Simulation summary

TiIrCoIn (space group F-43m, no. 216) by HSE -> mean density of states in a window of roughly ±0.2 eV centred on E_F 0.263 states/eV per atom, degree of spin polarisation around E_F 97.09 %, maximum atom-resolved spin moment 1.724 μ_B
Sr2PdPtPb6 (space group Amm2, no. 38) by optB88-vdW -> mean density of states in a window of roughly ±0.2 eV centred on E_F 0.400 states/eV per atom